- hydroxyl-covered (0001) face of alpha-Al2O3 with 15.3 bridged OH groups/nm², band of the symmetric C-H stretch of CH2 bonded to C and Si (one mode per cell) at the reacting site after the step O-H* + Si(nPr)Cl3 → O-Si(nPr)Cl2* + HCl, simulation cell of 1.4 nm²: r2SCAN+rVV10 (remark: such values missed their lab check in r2SCAN+rVV10; the product may have lower forms) ω_harm 3012 cm^-1, anharmonic frequency (Morse estimate) 2883 cm^-1, ω_harm (D in place of H) 2191 cm^-1
- Al vacancy near the SiO2/polar-Al0.25Ga0.75N interfaces, 0.6 Å into the Al0.25Ga0.75N from interface 1, the metal face, (0001), of Al0.25Ga0.75N against SiO2, at a site bonded to 3 N + 1 O: TASK (remark: one site in one model; one charge is only metastable; the defect moves or rebonds away from this site; includes a wider rearrangement of the stack; not converged with the cell's size; the same calculation in HSE06 missed its lab check) E_t − E_v (+4/+3), Al0.25Ga0.75N -0.64 eV
- bare (010) facet of the β polymorph of Ga2O3, ordered monolayer of the phosphonic acid C6H7O3P (R-PO(OH)2 → RPO3H* + H*, R = phenyl, H* on a surface anion), coverage 2.91 molecules nm⁻², 2 per surface cell: BEEF-vdW on rev-vdW-DF2 geometries (remark: not checked against measurements; the uncoated surface has a lower, rebuilt form; protons moved, so the layer isn't quite the equation's product; includes a rearrangement of the surface) ΔE_rxn per molecule (vs uncoated surface + gas, negative if favourable) -3.39 eV
- bilayer of a-Al2O3 on top of a-SiO2, Al atom (bonded to 3 O at 1.78 to 1.86 Å and 1 Al at 2.67 Å; 1.6 Å from the defect's centre; 4.0 Å into the amorphous Al2O3 from the interface) at an O vacancy (charge -2; 5.2 Å into the amorphous Al2O3 from the interface) in a stack: PBEsol ΔSCF on HSE06 geometries (remark: atoms' shifts narrowly missed their lab check; one small model of the interface; the frozen core made Al's shifts 12% off in test molecules) ΔBE (Al 2p, same atom, with defect minus without) -2.25 eV, initial-state contribution to the Al 2p core-level shift relative to the same atom without the defect -1.68 eV, final-state contribution to the Al 2p core-level shift relative to the same atom without the defect -0.57 eV
- copper (Fm-3m), cleavage along a (111) plane doped with Mn at Cu sites, Mn areal density 18.09 nm⁻², i.e. 1 per 2D primitive cell, uncharged cell, interlayer spacing 2.06 Å at the cut: PBEsol on rescaled r2SCAN geometries (remark: the same calculation in r2SCAN missed its lab check) change in relaxed work of separation per Mn atom (bulk-to-surface segregation energy, negative if embrittling) 0.30 eV, relative shift of the relaxed separation work from the pure-crystal value 26.9 %
- Ge on Si's site near the interface of SiO2 on Si0.5Ge0.5(001) strained to Si, 3.0 Å deep in the a-SiO2 layer measured from interface 1, bonded to 4 O: HSE (remark: one site in one model; shallow levels aren't counted) stable charge state q for E_F anywhere in the Si0.5Ge0.5 band gap 0.00 e
- aluminum nitride, defect pair of Al-site Ge and Al-site Ge, defect charge of 0: r²SCAN (remark: such values missed their lab check, which had only other elements) Al 2p binding-energy shift from the defect-free crystal in the initial-state approximation (average of 2 atoms 4.4 Å from the defect center) -0.04 eV
- aluminum arsenide (F-43m), Cu substituting for Al at the As core of a 30° Shockley partial, Burgers vector 1/6⟨112⟩, line along ⟨110⟩, glide plane (111), core structure: glide set, with its core atoms paired along the line, one defect per 16.1 Å of line: HSE06 on r2SCAN geometries (remark: the same calculation in r2SCAN missed its lab check in Si; includes the potential of a charged line, which depends on the cell) binding energy to the dislocation in charge state -1 (positive = attractive) 0.94 eV, binding energy to the dislocation in charge state -2 (positive = attractive) 0.77 eV
- monoclinic HfO2 (P21/c), Sn on Hf's site next to interstitial H, net spin 0 μB at charge -1 and 1 μB at charge -2, in a metastable form at charge -2: r2SCAN + one-dimensional multiphonon theory with HSE06 coupling (remark: one charge is never the lowest (negative U); the pair isn't bound at some charges; such values missed their lab check badly, and real capture can be far faster) direct multiphonon electron capture cross-section at 300 K, charge state -1 7.7e-19 cm²
- wurtzite GaN with 8.33% Ca and 8.33% Ti on the cation sublattice, film orientation (0001), -2% biaxial strain, single quasi-random Ga40Ca4Ti4N48 supercell, lowest unconstrained path located for switching 48 formula units: GGA-PBEsol (remark: not checked against measurements) polarisation switching barrier 95.0 meV per formula unit
- adsorbate-free Si(001)-(2x1), band of the Ge-H stretch of GeH2 bonded to Ge (mixed with the antisymmetric Ge-H stretch of GeH2 bonded to two Ge; the higher in wavenumber of 2 such; one mode per cell) at the reacting site after the step Ge2H6(g) → Ge2H5* + H* (at the two atoms of one dimer (bare Si and bare Ge)), simulation cell of 2.4 nm²: GGA-PBEsol (remark: the product may have lower forms) mean bond length ⟨r⟩ of the stretching bonds 1.541 Å
- InN(0001)-2×2, N adatom structure, H-covered, reaction Ga(CH3)3(g) + H* → Ga(CH3)2* + CH4(g) (exchange with a surface group; the molecule's C atom bonds to the surface group's H atom, and the rest of the molecule stays on the surface) at a surface N adatom, surface supercell of 1.30 nm²: transition-state theory on HSE06-D3(BJ)//r2SCAN+rVV10 (remark: not checked against measurements) decadic logarithm of the rate per available site in 1/s, from the gas phase over the barrier, at 1 Torr and 550 °C 4.0, decadic logarithm of the rate per available site in 1/s, from the gas phase over the barrier, at 1 Torr and 700 °C 3.6, log₁₀ of the first-order rate constant for crossing the barrier from an intermediate, in s⁻¹, at 400 °C -0.1, log₁₀ of the first-order rate constant for crossing the barrier from an intermediate, in s⁻¹, at 550 °C 2.4, log₁₀ of the first-order rate constant for crossing the barrier from an intermediate, in s⁻¹, at 700 °C 4.1
- GaAlSb2 (P-4m2), Ga-site Rh, ordered alloy: r2SCAN+rVV10 (remark: this charge state isn't settled) closest rhodium–antimony distance, charge state 0 2.54 Å, displacement of Rh from the lattice site in charge state 0 0.23 Å, closest rhodium–antimony distance, charge state -1 2.55 Å, displacement of Rh from the lattice site in charge state -1 0.17 Å
- a-InGaZnO (In:Ga:Zn = 1:3:6), O atom (bonded to 1 Ga and 2 Zn; 3.67 Å from the defect) at an O vacancy holding one H (charge -1; as H on metal; the missing O was bonded to 2 Ga and 2 Zn; nearest metals Zn at 1.8 Å, Zn at 2.2 Å, Ga at 2.7 Å, Ga at 3.1 Å and Ga at 3.4 Å): r²SCAN (remark: not checked against measurements; a learned potential made the glass; it may ionize in a larger cell; metals trap two of the electrons, and in HSE06 such forms are almost never as stable as charge +1; without the cell's charged background, about 0.2 eV higher per unit of positive charge; with the core hole its sign may differ) initial-state contribution to the O 1s binding energy shift from the average over O atoms in the defect-free film -0.63 eV, ΔE_B(O 1s, initial state) with respect to the same site in the defect-free cell -0.10 eV
- amorphous In-Zn-O with In:Zn = 5:1, In atom (bonded to 5 O; 2.97 Å from the defect) at interstitial H (charge -1; as H on metal; nearest metals In at 1.8 Å, In at 2.2 Å, In at 2.8 Å, In at 3.0 Å and In at 3.3 Å): r²SCAN (remark: such values missed their lab check, which had only other elements; a learned potential made the glass; the structure isn't a minimum in HSE06; usually not the lowest form at this charge) C_Q(¹¹⁵In) 156 MHz, asymmetry η_Q of the quadrupole coupling tensor 0.81
- amorphous In-Ga-O with In:Ga = 2:1, Ga atom (bonded to 4 O; to 5 O without the defect; 3.99 Å from the defect) at an O vacancy holding one H (charge -1; as H on metal; the missing O was bonded to 1 In and 2 Ga; nearest metals Ga at 1.7 Å, Ga at 1.9 Å, In at 1.9 Å, In at 3.2 Å and In at 3.3 Å): r²SCAN (remark: such values missed their lab check; a learned potential made the glass; it may ionize in a larger cell; metals trap two of the electrons, and in HSE06 such forms are almost never as stable as charge +1) nuclear quadrupole coupling constant C_Q of ⁷¹Ga -15.3 MHz, asymmetry η_Q of the quadrupole coupling tensor 0.49